Simulation summary

the (11-21) Fe3InSi2 surface [P6/mmm] was studied in DFT-r2SCAN, where its E_surf equals 1.54 J m⁻². Within DFT-r2SCAN, Y2AgS [Cmcm] (remark: without scattering by electrons; metallic, and in good metals electrons carry most of the heat; the lattice part leaves out scattering by electrons, so may be too high) is found to have an electronic thermal conductivity κ_e at 300 K estimated using the Wiedemann-Franz law of 18.00 W m-1 K-1, a lattice thermal conductivity κ_a at 300 K from r2SCAN BTE calculations of 5.26 W m-1 K-1, a κ_lat,b (300 K, BTE, r2SCAN) of 1.80 W m-1 K-1, a κ_L along c at 300 K (r2SCAN-BTE) of 6.84 W m-1 K-1, a direction-averaged phonon thermal conductivity of the isotopically pure crystal at 300 K from the Boltzmann transport equation with r2SCAN of 4.65 W m-1 K-1 and a max. principal κ_L (300 K, BTE, r2SCAN) of 6.84 W m-1 K-1.